DFT results

We ran ωB97M-V//r2SCAN+rVV10 on HfCl4/α-cristobalite SiO2(101) with 4.9 Si–CH3 nm⁻² (undissociated, 0.61 molecules/nm²) (remark: not checked against measurements) and found that its adsorption energy (negative if bound) is -0.36 eV.

We ran rev-vdW-DF2//r2SCAN+rVV10 on trisilylamine adsorbed on bare Si(100), with buckled dimers (p(2×2)) (undissociated, 0.85 molecules/nm²) (remark: the same calculation in r2SCAN+rVV10 missed its lab check; at best metastable, as a reacted form is lower in r2SCAN+rVV10) and found that its adsorption energy (negative if bound) is -0.97 eV.